Computed values

## rhombohedral Al2NP(11-20) surface (R3m), 5.2 Å thick film
PBEsol results
calculated smallest direct gap: 0.780 eV